1. Cu (copper), (001) face, thickness t = 10.7 Å: DFT (PBEsol) density of states within about 0.2 eV of the Fermi level 0.292 states/eV per atom
2. InGaNSb (R3m), (11-20) surface, 5.8 Å film: vdW-DF-C09 (remark: doubtful) density of states within about 0.2 eV of the Fermi level 0.141 states/eV per atom
3. WCrN2 (I4mm): AM05 density of states within about 0.2 eV of the Fermi level 0.587 states/eV per atom, mean Fermi velocity 3.538 10⁵ m/s
4. CrPtTe4 (P-3m1, #164), (10-10) face, thickness t = 13.7 Å: DFT (PBEsol) density of states within about 0.2 eV of the Fermi level 0.492 states/eV per atom, spin polarisation near the Fermi level 18.42 %, largest spin moment on one atom 2.704 μB
5. B2 NiAl (Pm-3m), (110) surface, 22.3 Å film: DFT-LDA density of states within about 0.2 eV of the Fermi level 0.424 states/eV per atom
6. CaCd3 (Pm-3m, #221): DFT (PBE) density of states within about 0.2 eV of the Fermi level 0.566 states/eV per atom
7. Cr (elemental chromium) (Im-3m, #229), (110) face, thickness t = 16.1 Å: RPBE (remark: doubtful) density of states within about 0.2 eV of the Fermi level 0.854 states/eV per atom
8. NdRh2Si2 (I4/mmm, #139), (100) face, thickness t = 6.0 Å: DFT (PBE) density of states within about 0.2 eV of the Fermi level 0.656 states/eV per atom
9. LaSe (lanthanum monoselenide), slab cut parallel to the (001) plane, approximately 9 Å thick, with Lu on the outermost La sites: LDA+SOC density of states within about 0.2 eV of the Fermi level 0.478 states/eV per atom
10. Ag2CuSn (P21/m, #11), (010) face, thickness t = 6.8 Å: DFT-LDA density of states within about 0.2 eV of the Fermi level 0.319 states/eV per atom
11. beta-wolfram, (111) face, thickness t = 8.4 Å: DFT (r2SCAN) density of states within about 0.2 eV of the Fermi level 0.823 states/eV per atom
12. NiAl3 (nickel trialuminide) (C2/m, #12), (010) face, thickness t = 4.2 Å: DFT (PBEsol) (remark: doubtful: the average over energy may be far from the value at the Fermi level itself, and can even change the other way) density of states within about 0.2 eV of the Fermi level 0.484 states/eV per atom
13. CoAl (cobalt monoaluminide), slab cut parallel to the (110) plane, approximately 10 Å thick, with Ga on the outermost Al sites: DFT (PBEsol) density of states within about 0.2 eV of the Fermi level 0.611 states/eV per atom, largest spin moment on one atom 0.001 μB
14. black arsenic: DFT-LDA density of states within about 0.2 eV of the Fermi level 0.081 states/eV per atom
15. NiCu (P-6m2, #187): DFT (PBE) (remark: doubtful) density of states within about 0.2 eV of the Fermi level 0.823 states/eV per atom
16. 4H hexagonal metallic silver, (0001) face, thickness t = 16.9 Å: SCC-DFTB (tight binding) density of states within about 0.2 eV of the Fermi level 0.344 states/eV per atom